With HSE06, we obtain for Si4N4SO (space group Cm) a calculated E_gap of 5.99 eV.